First-principles data

According to r²SCAN+rVV10, an unsupported 8-cation-layer (101) slab cleaved from ferroelectric o-Hf<sub>0.5</sub>Zr<sub>0.5</sub>O<sub>2</sub> (Pca21) (polar direction c, Hf/Zr/Hf/Zr plane sequence, each surface loses 3 O per 37 Å² cell and gains 2 F per O lost) (remark: not checked against measurements; includes the effect of the field from its faces' net charge) has an excess energy per surface area (mean of both faces, relative to the crystal and free HF and H2O at 0 K) of -0.816 J/m², an energy relative to the bulk monoclinic (P21/c) phase and free HF and H2O at 0 K of -195.5 meV per cation and an energy change from the bare film (per O replaced by 2 F, taking up HF and giving off H2O, negative if favorable) of -2.314 eV.
At the PBEsol on r²SCAN+rVV10 geometries level, an unsupported 6-cation-layer (001) slab cleaved from ferroelectric o-HfO<sub>2</sub> (Pca21) (polar along c, 2 F⁻_ads (positive face) and 2 F_O (negative face) per 26 Å² surface cell, polarity labels refer to the as-cut slab) (remark: not checked against measurements; the film left that phase as it relaxed, and what it became depends on the search) shows an excess energy per surface area (mean of both faces, relative to the crystal and free HF and H2O at 0 K) of -0.151 J/m², an energy relative to the bulk monoclinic (P21/c) phase and free HF and H2O at 0 K of 18.7 meV per cation and a vacuum level at the polarization's positive face minus that at its negative face of 0.00 eV.
According to r²SCAN on r²SCAN+rVV10 geometries, a free-standing (111) film of 5 cation layers cut from polar orthorhombic (Pca21) ZrO2 (polar axis c, bare) (remark: not checked against measurements; includes the effect of the field from its faces' net charge) has an excess energy per surface area (mean of both faces, relative to the crystal) of 1.349 J/m² and an energy relative to the bulk monoclinic (P21/c) phase of 435.1 meV per cation.